First-principles data

Crystal  Symmetry  Method  Magnetic moment per atom [μB per atom]
tetragonal CuGaO₂ (copper gallium oxide)  I4̄2d  HSE06+D3  0.00
tetragonal Zn₅SeS₄  I4̄  r2SCAN+rVV10  0.00